Simulation summary

With r²SCAN, we obtain for monoclinic C$_{6}$H$_{4}$BBrO$_{2}$ (space group C2/c) (remark: doubtful) an average electron effective mass of 1.80 m_e.